First-principles data

[PBEsol] polar orthorhombic (Pca21) ZrO2 with Ti on 6.25% of the cation sites, Zr30Ti2O64 SQS (one configuration), (001) film strained biaxially by 0%, collective polarization reversal with role reversal of polar and spacer layers (remark: the same calculation in r2SCAN+rVV10 missed its lab check; real films switch at far lower fields): forward-switching intrinsic E_c, from the steepest gradient of the energy–polarization path = 9.4 MV/cm, intrinsic coercive field from the maximum slope of the switching path, backward = 9.4 MV/cm
[LDA] Pca2_1 HfO2:Mo with 6.25% Mo and 3.12% charge-compensating vacancies, both on the cation sublattice, cell relaxed to zero stress, single Hf29Mo2O64 SQS, all units switched together via the tetragonal structure (remark: the same calculation in r2SCAN+rVV10 missed its lab check; the tetragonal structure is distorted; real films switch at far lower fields): forward-switching intrinsic E_c, from the steepest gradient of the energy–polarization path = 21.7 MV/cm, intrinsic coercive field from the maximum slope of the switching path, backward = 13.6 MV/cm
[r2SCAN+rVV10] polar orthorhombic (Pca21) HfO2 with Sr on 3.12% of the cation sites and compensating vacancies on 1.56% of the O sites, Hf31SrO63 SQS (one configuration), (001) film strained biaxially by -3%, collective polarization reversal with role reversal of polar and spacer layers (remark: this method missed its lab check; real films switch at far lower fields): forward-switching intrinsic E_c, from the steepest gradient of the energy–polarization path = 16.9 MV/cm, intrinsic coercive field from the maximum slope of the switching path, backward = 15.6 MV/cm
[r2SCAN] polar orthorhombic (Pca21) Hf0.5Zr0.5O2 with Y on 6.25% of the cation sites and compensating vacancies on 1.56% of the O sites, Hf15Zr15Y2O63 SQS (one configuration), (001) film strained biaxially by +1%, collective polarization reversal with role reversal of polar and spacer layers (remark: the same calculation in r2SCAN+rVV10 missed its lab check; real films switch at far lower fields): forward-switching intrinsic E_c, from the steepest gradient of the energy–polarization path = 17.3 MV/cm, intrinsic coercive field from the maximum slope of the switching path, backward = 22.4 MV/cm